Calculations on Mg₂Ca₂AsS₂Cl (space group Imm2, orthorhombic) with HSE06 yield a lowest optical phonon frequency at Γ (imaginary shown as negative) of -101.0 1/cm. With rVV10, we obtain for MoW₃S₂Se₆ (space group P3m1, trigonal) a lowest optical phonon frequency at Γ (imaginary shown as negative) of 15.47 1/cm.